CuAu-I AlGaAs2 by r2SCAN with independent particles and HSE06's gap, at long wavelengths → long-wave birefringence by independent particles 0.002, long-wave refractive index by independent particles 3.03